Calculated properties

crystal & system & functional & remark & result \\
\hline
gaseous NbBr & name: niobium monobromide & ωB97M-V//ωB97X-D3(BJ) & - & ground-state spin multiplicity (2S + 1) 5 \\
gaseous NiCpF⁺ & cation of: (cyclopentadienyl)fluoronickel & ωB97M-V//ωB97X-D3(BJ) & spin-contaminated & ground-state spin multiplicity (2S + 1) 2 \\
gaseous CoMe⁻ & anion of: methylcobalt & ωB97M-V//ωB97X-D3(BJ) & a ground state's spin is unsure & ground-state spin multiplicity (2S + 1) 4 \\
gaseous PH(NH2)⁻ & anion of: amidohydridophosphorus & ωB97M-V//ωB97X-D3(BJ) & - & ground-state spin multiplicity (2S + 1) 1 \\
gaseous FeF2 & - & ωB97M-V//PBE0-D3(BJ) & - & ground-state multiplicity 5 \\
gaseous VOCl & name: chlorooxovanadium & ωB97M-V//ωB97X-D3(BJ) & - & ground-state spin multiplicity (2S + 1) 3 \\
gaseous ZrEt & - & ωB97M-V//PBE0-D3(BJ) & a ground state's spin is unsure & ground-state multiplicity 2 \\
gaseous Mn(CO)3⁺ & cation of: tricarbonylmanganese & ωB97M-V//ωB97X-D3(BJ) & - & ground-state spin multiplicity (2S + 1) 5 \\
gaseous MoCl4Br⁻ & anion of: bromotetrachloromolybdenum & ωB97M-V//ωB97X-D3(BJ) & - & ground-state spin multiplicity (2S + 1) 3 \\
gaseous Mo(O2CH)3⁺ & cation of: tris(formato)molybdenum & ωB97M-V//ωB97X-D3(BJ) & - & ground-state spin multiplicity (2S + 1) 3 \\
gaseous ZrMe2 & - & ωB97M-V//PBE0-D3(BJ) & spin-contaminated; a ground state's spin is unsure & ground-state multiplicity 1 \\
gaseous TaF(OH)⁺ & cation of: fluoro(hydroxo)tantalum & ωB97M-V//ωB97X-D3(BJ) & - & ground-state spin multiplicity (2S + 1) 3 \\